Formula	Space group	Case	Method	Remark	Result
BaMg₂AuZn (100) surface	#107	6.7-Å-thick slab	MS1	-	work function φ 3.1 eV
MgPd₂Ag	#123	neutral missing Ag atom, 32-atom cell, μi = μi(pure element)	DFT (PBEsol)	-	ΔEf 1.7 eV
YCuAl₂	#12	La-for-Y substitution (20-fold site), on 1 of 9 sublattice sites	rev-vdW-DF2	doubtful: it includes the strain energy of another functional's geometry	energy of substitution -0.1 eV
Pd5SnSi	P4/mmm	neutral Si vacancy, 28-atom cell	HSE06 hybrid DFT	-	density of states within about 0.4 eV of the Fermi energy 0.252 states/eV per atom
CaYPt₂	#38	-	r2SCAN meta-GGA	-	volume per atom 22 Å3/atom
lutetium orthoaluminate	#221	-	r2SCAN meta-GGA	-	calculated electronic band gap 3.6 eV
SrY₂Sn₉	#123	-	DFT (PBEsol)	-	density of states within about 0.4 eV of the Fermi energy 0.469 states/eV per atom
Ta₄Ir₅Zn	#123	neutral missing Zn atom, supercell size: 40 atoms	r2SCAN meta-GGA	-	density of states within about 0.4 eV of the Fermi energy 0.725 states/eV per atom
Ba₃In₄Ge₂ (010) surface	#12	7.1-Å-thick slab	HISS	doubtful: it includes the strain energy of another functional's geometry	surface energy 0.7 J m⁻²
CaMg₂Cu₄	-	(100)-oriented film, around 13 Å in thickness, indices relative to the ordered structure's axes, outermost Cu exchanged for Li	HSE06 hybrid DFT	-	density of states within about 0.2 eV of the Fermi energy 0.391 states/eV per atom
AgIBr2	C2/m	(100) surface, 3.7 Å film	DFT-LDA	doubtful: it includes the strain energy of another functional's geometry	surface energy 0.2 J m⁻²
VMoIr₆	#187	Cu-for-Ir substitution (site 2 of 2), 16.7% Cu substitution	DFT (PBEsol)	-	density of states within about 0.4 eV of the Fermi energy 0.700 states/eV per atom
MgCd₂Se₃ (101̄0) surface	#164	10.3-Å-thick slab	N12-SX	-	calculated minimum vertical band gap 1.218 eV
Co3TeO6	R3	Al substituting for Co (site 3 of 3), 1 in 12	DFT (PBEsol)	not the ground state; doubtful	spin polarization P close to the Fermi level -71.08 %; total spin moment per cell 32.15 Bohr magnetons; largest atomic spin magnetic moment 2.526 Bohr magnetons
Ba3Lu2O6	I4/mmm	-	HISS+SOC	-	calculated electronic band gap 4.5 eV
TiNiSb (110) surface	#216	8.3-Å-thick slab	r2SCAN meta-GGA	-	calculated electronic band gap 0.0 eV